ZrTiSSe3 (space group #156); r2SCAN+rVV10 (remark: without LO-TO splitting); ω_max(Γ) 336 cm⁻¹